First-principles data

At the r2SCAN-D4//ωB97X-D3(BJ) level, the reactant complex of the gas-phase ligand exchange Hf(CH3O)2(CH3)2 + Al(CH3)3 → Hf(CH3O)(CH3)3 + Al(CH3O)(CH3)2 (singlet) (remark: not checked against measurements) shows an enthalpy relative to the separated reactants at 298 K of -82.9 kJ mol⁻¹.

According to r2SCAN+rVV10, the band of the bend of CH bonded to two C and two Mo (mixed with the C-C stretch of CH bonded to two C and Mo; the highest in wavenumber of 7 such; one mode per cell) at the reacting site before the step C5H5* → C5H4* + H* (earlier: Cp is adsorbed alone) on adsorbate-free Mo(110) (1.1 nm² cell) has a participation of the named motion in the band of 64 %.